NH2NH on F-precovered Mo(321) (10.8 F/nm²), slab cell with a surface area of 1.11 nm²; rev-vdW-DF2; nearest surface Mo distance from adsorbate N 2.11 angstrom; N–H bond length in the adsorbate 1.03 angstrom; N–N bond distance in the adsorbate 1.44 angstrom